DFT results

| Formula | Space group | Functional | Result |
|---|---|---|---|
| Tl2CuNiF6 | P4/mmm | DFT-HSE06 | computed direct band gap 2.17 eV; computed fundamental gap including spin–orbit effects 2.17 eV |
| SrLaNiTaO6 | F-43m | r²SCAN+U | formation enthalpy -3.06 eV/atom |
| CsCuF4 | I4/mcm | DFT-r2SCAN | dE_g/dP -34.1 meV/GPa; computed band gap volume deformation potential 0.49 eV; computed volume deformation potential of the minimum direct band gap 0.18 eV; inverse volume compressibility 14.4 GPa |
| C18H24O2 | P-1 | r²SCAN+rVV10 shifted to the HSE06 gap | n_∞ 1.76; ε_inf 3.11; refractive index at 589 nm 1.82; long-wavelength Δn 0.330; birefringence at 589 nm 0.398; V_d 16 |
| CuSb3(PO4)6 | R3 | DFT-r2SCAN | n(Cu 3d) per atom summed over filled states 8.8; occupied Cu 3d band centre relative to the VBM -3.22 eV; n(Sb 5s) per atom summed over filled states 0.6; occupied Sb 5s band centre relative to the VBM -10.44 eV; n(Sb 5p) per atom summed over filled states 1.1; occupied Sb 5p band centre relative to the VBM -7.06 eV |
| Ag2BiCl6 | P4_2/mnm | r²SCAN+rVV10 | N(E_F) 0.47 per eV per atom |
| K2BO2(OH) | Pnma | r²SCAN shifted to the HSE06 gap | n_∞ 1.52; ε_inf 2.32; refractive index at 589 nm 1.53; long-wavelength Δn 0.055; birefringence at 589 nm 0.058; V_d 66 |
| Cs3Mo2I9 | P63/mmc | DFT-HSE06 | maximum absolute local magnetic moment on Mo (atomic-sphere integration) 2.35 μ_B |
| Ba2CaPd4Sn3 | P-4m2 | DFT-r2SCAN | Ba-5d N(E_F) per eV per Ba atom 0.71; Ca-3d N(E_F) per eV per Ca atom 0.37; Pd-4d N(E_F) per eV per Pd atom 0.27; Sn-5s N(E_F) per eV per Sn atom 0.045; Sn-5p N(E_F) per eV per Sn atom 0.83 |
| Bi4Po3S3 | R3m | r²SCAN+rVV10 | computed direct band gap 0.41 eV; computed fundamental gap including spin–orbit effects 0.00 eV |
| K2PbMnBr6 | R-3 | r²SCAN+U+rVV10 | average volume per atom 33.0 A^3/atom |
| FeIrPt2 | Cmmm | DFT-r2SCAN | average interband ε₂ between 800 and 2500 nm 50 |